Computed values

compound  symmetry  functional  absorption of a small sphere in water (400 to 700 nm) [μm²/μm³]  absorption of a small sphere in water (700 to 1350 nm) [μm²/μm³]
CoTi2S4  Fd-3m  DFT (r2SCAN)  14  6.9
ScHfAu6  Pmm2  DFT (r2SCAN)  19  6.0
La2NiRh intermetallic  Amm2  DFT (r2SCAN)  14  4.5
ThGeS  I4/mmm  DFT (r2SCAN)  14  8.8
SmOs2  P63/mmc  DFT (r2SCAN)  11  3.4
ScMg8Pd6 intermetallic  R-3  DFT (r2SCAN)  27  3.8
Hf2TiZn intermetallic  P4/mmm  DFT (r2SCAN)  13  6.4
HfZrFeCo intermetallic  F-43m  DFT (r2SCAN)  11  6.6